First-principles data

Co2 Ni5 Pd1 Pt1 (Cm, monoclinic) / r²SCAN / bulk modulus B_0 212 GPa
LaFePtB2 (F222) / r²SCAN / bulk modulus B_0 137 GPa
Zn6S2SeTe3 (Cm) / Stillinger-Weber (force field) / bulk modulus B_0 81 GPa
Ag2ZnSnS4 (I-42m) / MACE-MPA-0+D3(BJ) (machine-learned potential) / bulk modulus B_0 61 GPa
N1 P1 Ti3 (Cmcm, orthorhombic) / PET-MAD-S 1.6 (machine-learned potential) / bulk modulus B_0 166 GPa
Au1 Ca1 Sr2 (Pnma, orthorhombic) / GGA-PBEsol / bulk modulus B_0 23 GPa
Ag2 Pt7 (P-31m, trigonal) / GGA-PBEsol / bulk modulus B_0 245 GPa
As1 Cs2 Na8 P3 Rb2 (Fmm2, orthorhombic) / SevenNet-0 (machine-learned potential) (remark: doubtful: it relaxed to a cell whose proportions differ from the given one's by over 8%) / bulk modulus B_0 15 GPa
Ag2 Ba1 Pd1 (R-3m, rhombohedral) / GGA-PBEsol / bulk modulus B_0 52 GPa
Ga2 S2 Se1 Te1 Zn1 (P1, triclinic) / GGA-PBEsol / bulk modulus B_0 43 GPa
HfTaNbWSi2 (Cm) / GGA-PBEsol / bulk modulus B_0 212 GPa
Ga2 Ru8 Ta5 Zr1 (P2/m, monoclinic) / PET-MAD-S 1.6 (machine-learned potential) / bulk modulus B_0 183 GPa
Bi1 Ga2 Mg5 (I4/mmm, tetragonal) / PET-MAD-S 1.6 (machine-learned potential) / bulk modulus B_0 50 GPa
Ge6 Sc3 Si6 Y1 (Cm, monoclinic) / PET-OMat-S (machine-learned potential) / bulk modulus B_0 80 GPa
Cs1 K1 O4 Pt2 (Amm2, orthorhombic) / MACE-MPA-0 (machine-learned potential) (remark: doubtful: it relaxed to a cell whose proportions differ from the given one's by over 8%) / bulk modulus B_0 35 GPa
BaAlGaSe4 (Ama2) / GGA-PBEsol / bulk modulus B_0 30 GPa
HgAlGaSe2 (C2/m) / PET-MAD-S 1.6 (machine-learned potential) / bulk modulus B_0 18 GPa
Ag1 Bi2 F8 (C2/m, monoclinic) / r²SCAN / bulk modulus B_0 65 GPa
Sn4Bi2P (R-3m) / GGA-PBEsol / bulk modulus B_0 49 GPa
rutile (titanium(IV) oxide) / GGA-PBEsol / bulk modulus B_0 228 GPa [experiment: bulk modulus 222 GPa (rutile, K' fixed at 4, high-pressure X-ray diffraction)]
Ni8 Sc1 Ti3 (R3m, rhombohedral) / SevenNet-l3i5 (machine-learned potential) / bulk modulus B_0 163 GPa
Ti3SnC (P4/mbm) / GGA-PBEsol / bulk modulus B_0 162 GPa
Hf3RuZn2 (P4/mmm) / MACE-MPA-0 (machine-learned potential) / bulk modulus B_0 132 GPa
InGa5P6 (Pmm2) / GGA-PBEsol / bulk modulus B_0 81 GPa
Ca2 Po1 Te1 (P4/mmm, tetragonal) / HSE (remark: doubtful: the differences between the cells may be largely numerical noise or rounding) / bulk modulus B_0 37 GPa
Co1 Ge1 Ir2 Ni3 Si5 (Pmm2, orthorhombic) / MACE-MPA-0 (machine-learned potential) / bulk modulus B_0 171 GPa
PtSCl2 (P-1) / r²SCAN+rVV10 / bulk modulus B_0 23 GPa
Cs1 Nb1 Se3 Te1 Tl2 (Cm, monoclinic) / PET-OMat-S (machine-learned potential) / bulk modulus B_0 8 GPa
Ge5 Si2 Sn1 (I-4, tetragonal) / SevenNet-0 (machine-learned potential) / bulk modulus B_0 54 GPa
S2 Sc3 Se2 (C2/m, monoclinic) / PET-OMAD-S (machine-learned potential) / bulk modulus B_0 63 GPa
Cd5 S2 Se4 Zn1 (P31m, trigonal) / MACE-MPA-0 (machine-learned potential) / bulk modulus B_0 45 GPa
Cu1 Ga4 Ir2 Sr1 (R-3m, rhombohedral) / PET-OMat-S (machine-learned potential) / bulk modulus B_0 76 GPa